PBE+D3(BJ) run on rock-salt LuS in Fm-3m, -3% biaxial strain in the (110) plane, other dimensions held finished: electronic density of states near the Fermi level (within about 0.2 eV) = 0.368 states/eV per atom, average Fermi velocity = 10.02 10⁵ m/s, ΔE vs. the undeformed cell = 29.48 meV per atom, mean in-plane stress (negative in compression) = -9.219 GPa